First-principles data

third intermediate along the aqueous HF etching pathway of silicon nitride, modeled as Si-N bond cleavage in the Si(NHSiH3)2(NH2)-NHSiH3 cluster, 3 further explicit waters, etchant at 1 mol/L, associative path; at this point: adduct by B3LYP-D4/C-PCM => Si-N distance (bond to the leaving group) 1.755 Å, Si-F distance (new bond) 1.729 Å, angle between the new bond and the bond to the leaving group 91 degrees
AlH(CH3)2_ad → AlH(CH3)_ad + CH3_ad on Ru-precovered RuAl(100) (Al-term., 22.3 Ru_ad/nm²), simulation cell of 1.07 nm² in the surface plane by r2SCAN+rVV10//rev-vdW-DF2 (remark: the same calculation in rev-vdW-DF2 missed its lab check on clean surfaces' barriers; the layer has a lower arrangement that the search missed; the program warned about an electronic state; the layer is metastable; further bonds break past the saddle) => energy of the transition state less that on the clean surface, both relative to the gas -2.99 eV
beta-gallium(III) oxide [C2/m], pair made of gallium-site hafnium and gallium-site magnesium (HfGa–MgGa), charge +1, spin 1/2, on the Ga site with 6 O at a mean 2.00 Å and the Ga site with 6 O at a mean 2.00 Å, about C1 symmetry, nucleus: Ga with 4 O at 1.81 to 1.92 Å, 1.92 Å from the atom with the most spin by DD-PBE0 on HSE06 geometries => quadrupole coupling eQVzz/h of ⁶⁹Ga 34.6 MHz, net spin on the atom (in its Voronoi cell) -0.005 electrons
the aqueous cleavage of the Hf-N bond of HfF3-NHHf(OH)3 (a cluster model of the oxidised surface of a nitride of Hf) by H2O2 (keeping its O-O bond), 3 further explicit waters, etchant at 1 mol/L, a path on which the metal first binds the new group by ωB97M-V/C-PCM//B3LYP-D4 (remark: this method missed its lab check; the change with temperature is unreliable; the metal has fewer neighbors than in many solids, so may react far more easily than its film; the metal may hold too few waters; ωB97M-V's barriers on metals are below measured ones; forms with a further bridge, which can be much lower, were left out) => log10 of the Eyring rate per bond in s⁻¹ (80 °C, 1 mol/L of etchant) 1.1
CeO2 [Fm-3m], fluorite-type structure, in tension along [100], other stresses relaxed by RPBE (remark: past the first instability in r2SCAN) => true tensile stress (at 37.5% tensile strain) 62.1 GPa, true tensile stress (at 40% tensile strain) 63.2 GPa, true tensile stress (at 42.5% tensile strain) 63.6 GPa, true tensile stress (at 45% tensile strain) 63.7 GPa, true tensile stress (at 47.5% tensile strain) 63.5 GPa, true tensile stress (at 50% tensile strain) 63.4 GPa
amorphous Ga-Zn oxide (Ga:Zn = 1:5), Zn atom (bonded to 4 O; 3.88 Å from the defect) at an O vacancy holding one H (charge +1; as H on metal; the missing O was bonded to 1 Ga and 2 Zn; nearest metals Ga at 1.7 Å, Zn at 1.9 Å, Zn at 2.1 Å, Ga at 3.2 Å and Zn at 3.2 Å) by LAK on r2SCAN geometries (remark: such values missed their lab check; a learned potential made the glass; the sign means little, as η is near 1) => quadrupole coupling C_Q of ⁶⁷Zn 18.3 MHz
ZrO2:Al,Cl (antipolar Pbca, Al = 3.12% of cations, Cl = 1.56% of anions), stress-free, Zr31AlO63Cl SQS supercell, one configuration by GGA-PBEsol (remark: not checked against measurements) => calculated band gap (counting any defect levels) 3.55 eV
bare germanium (001) wafer surface, 2×1 reconstructed, reaction Bi (second layer) + Ge (top layer) → Bi (top layer) + Ge (second layer) (direct exchange between the top two layers; the two bonded atoms swap places directly, with no adatom or vacancy to help), 2.56 nm² slab cell by rev-vdW-DF2//r2SCAN+rVV10 (remark: not checked against measurements; its electronic state is in doubt; may be too high, as neighbouring dimers tilt alike at a saddle) => activation barrier 0.58 eV, reverse barrier 1.42 eV
an O vacancy with added H near the interface of Al2O3 on GaN(0001), 1.1 Å into the amorphous Al2O3 from interface 2, the N face, (000-1), of GaN against Al2O3 by HSE (remark: one site in one model; the passivant doesn't stay bonded at the defect; includes a wider rearrangement of the stack; its depth differs with its charge; not checked against measurements) => binding energy (positive if bound) relative to a free H atom (charge +1 before and after) 3.81 eV
F-transfer step from adsorbed BF2 to the Rh(100) surface, BF2* → BF* + F* by rev-vdW-DF2 => B-F distance in the transition state (breaking bond) 2.11 Å, magnitude of the transition state's imaginary frequency (rigid slab) 244 cm-1, net Bader charge on the adsorbate in the transition state -0.31 e, zero-point correction to the forward barrier -0.03 eV
gaseous WHF4, name: tetrafluorohydridotungsten by G0W0@ωB97X-D3(BJ)//ωB97X-D3(BJ) (remark: not checked against measurements) => binding energy of occupied level 7 (counted from the highest, with levels of like energy grouped) 15.5 eV, binding energy of occupied level 8 (counted from the highest, with levels of like energy grouped) 15.9 eV, binding energy of occupied level 9 (counted from the highest, with levels of like energy grouped) 16.8 eV, binding energy of occupied level 10 (counted from the highest, with levels of like energy grouped) 17.2 eV, binding energy of occupied level 11 (counted from the highest, with levels of like energy grouped) 17.6 eV, binding energy of occupied level 12 (counted from the highest, with levels of like energy grouped) 17.9 eV
Si(001)-(2×1):H surface with SB steps of the rebonded type, bare only at the reaction site, reaction Cl* + H* → HCl(g) (recombinative desorption) at two neighbouring rebonded atoms at a step's foot (Si-Cl and Ge-H), 4.73 nm² slab cell by r2SCAN+rVV10 (remark: not checked against measurements) => reaction energy (to the separated products) 2.86 eV